Q: What does ωB97M-V with measured sublimation enthalpies give for the reaction 4 Zn(C2H5)2(g) + MoBr4(g) → Mo(s) + 4 Zn(C2H5)Br(g) + 4 C2H4(g) + 2 H2(g) (remark: this method missed its lab check)?
A: The ΔH_rxn(298 K) is -1.89 eV.

Task: estimate the ωB97M-V with measured sublimation enthalpies result for the reaction 1/2 [RhCl(PF3)2]2(g) + 1/2 HCHO(g) → Rh(s) + 2 PF3(g) + 1/2 CO(g) + HCl(g) (remark: this method missed its lab check).
Answer: ΔH_rxn(298 K) 0.58 eV

Task: estimate the CCSD(T) with measured sublimation enthalpies result for the reaction Ru(EtCp)(dmpd)(g) + chd(g) → Ru(s) + cyclo[C(CHCH3)CHCHCHCH](g) + cyclo[CH2CH2CH2CH2CHCH](g) + 2 CH3CCH(g) + 1/2 C2H4(g) (chd: 1,3-cyclohexadiene, dmpd: 2,4-dimethylpentadienyl).
Answer: ΔH_rxn(298 K) 3.58 eV

Q: What does CCSD(T) with measured sublimation enthalpies give for the reaction Ir(EtCp)(chd)(g) + 13 NH3(g) → Ir(s) + 13 HCN(g) + 43/2 H2(g) (chd: 1,3-cyclohexadiene)?
A: The ΔH_rxn(298 K) is 22.05 eV.